Simulation summary

Within Tersoff (force field), Ge₃Si₅ (Pmm2) (+1.5% biaxial strain in the (001) plane) is found to have a wavenumber of the lowest-lying optical phonon at the Brillouin zone centre (negative if imaginary) of 123.3 1/cm. Within MACE-MPA-0+D3(BJ) (machine-learned potential), Pb2HfTiO6 (P4mm) is found to have a wavenumber of the lowest-lying optical phonon at the Brillouin zone centre (negative if imaginary) of 19.74 1/cm. half-Heusler ZrCoBi was studied in WC, where its E_form equals -0.40 eV per atom. La₄Y₂O₉ (R3) (+1% biaxial strain in the (0001) plane) was studied in GGA-PBEsol, where its a-axis lattice constant equals 6.686 Å, its lattice parameter c equals 17.66 Å, its volumetric mass density equals 6.394 g/cm^3, its mean nearest-neighbour distance equals 2.328 Å, its d_min(Y–first shell) equals 2.208 Å and its longest Y bond length in the first coordination shell equals 2.242 Å. Within PET-MAD-S 1.6 (machine-learned potential), ZrTaVSi₆ (P2) (+0.75% uniaxial strain along [010]) is found to have an energy difference ΔE with respect to the unstrained lattice of 0.846 meV atom⁻¹ and a uniaxial tensile stress (negative in compression) of 2.522 GPa. Within GGA-PBE, lead metaantimonate (R3̄m) (at 4.5 GPa) is found to have a ΔV/V of -3.495 %. CsCl-type indium monotelluride was studied in r²SCAN, where its energy difference ΔE vs. the rock salt (B1) structure equals 287.4 meV atom⁻¹. Cu2InGaO4 (P-3m1) was studied in r²SCAN, where its m_e* equals 0.47 m0.